rev-vdW-DF2 predicts that a sheet of Hf3ZrSe6S2 has a CBM effective mass of 0.32 m₀.
LDA gives monoclinic Bi2Sb2S3Se3 [#8] (remark: doubtful: the gap is so narrow that the bands may be inverted) a CBM effective mass of 0.19 m₀.
GGA-PBE gives YSc2In2N5 [C2/m] a CBM effective mass of 0.49 m₀.
r2SCAN+D3(BJ) predicts that an ultrathin sheet of monoclinic WMoS2Te2 [#8] (number of layers: 1) has a CBM effective mass of 0.47 m₀.
r²SCAN predicts that Ta2Fe2BiSb [P-4m2] has a CBM effective mass of 0.38 m₀.
PBE+D3(BJ) gives an ultrathin sheet of Janus SnSSe (number of layers: 1) a CBM effective mass of 0.34 m₀.
vdW-DF-C09 predicts that Hf4ZrSe10 [C2/m] (remark: doubtful) has a CBM effective mass of 0.47 m₀.
r2SCAN+rVV10 predicts that tetragonal HfSnSi2O8 [#119] has a CBM effective mass of 0.43 m₀.
PBE+D3(BJ) gives an ultrathin sheet of monoclinic Sn4S3Se5 [#6] (2-layer slab) (remark: doubtful) a CBM effective mass of 0.34 m₀.
GGA-PBEsol predicts that tetragonal titanium orthosilicate [#109] has a CBM effective mass of 1.87 m₀.
GGA-PBEsol predicts that orthorhombic MgCd3O4 [#38] (remark: doubtful: the gap is so narrow that the bands may be inverted) has a CBM effective mass of 0.11 m₀.
r²SCAN gives SnZn3O4 [Cm] a CBM effective mass of 0.39 m₀.
GGA-PBE predicts that Ga2AlP2As [Cm] (remark: doubtful) has a CBM effective mass of 0.36 m₀.
rev-vdW-DF2 gives an ultrathin sheet of monoclinic PbNiI4 [#12] (2-layer slab) (remark: doubtful) a CBM effective mass of 1.24 m₀.
r²SCAN predicts that tetragonal HfSnGe2O8 [#82] has a CBM effective mass of 0.31 m₀.
GLLB-SC predicts that an ultrathin sheet of monoclinic W2Se3S [#8] (number of layers: 1) has a CBM effective mass of 0.40 m₀.
GGA-PBE gives tetragonal Zn3STe2 [#119] a CBM effective mass of 0.10 m₀.
GGA-PBEsol gives Sc2AlGa3As6 [P31m] a CBM effective mass of 0.08 m₀.
GGA-PBE gives monoclinic Ga6P5As [#5] a CBM effective mass of 0.09 m₀.
LDA predicts that an ultrathin sheet of ZrTiS6 has a CBM effective mass of 0.58 m₀.
GGA-PBEsol predicts that monoclinic In2Al3Ga3As8 [#5] has a CBM effective mass of 0.05 m₀.
WC gives rhombohedral Ag4Al3GaO8 [#166] a CBM effective mass of 0.43 m₀.
LDA gives TiSiC2 [P63mc] a CBM effective mass of 0.35 m₀.
GGA-PBEsol gives HfSn2SiO8 [Pmmm] a CBM effective mass of 0.28 m₀.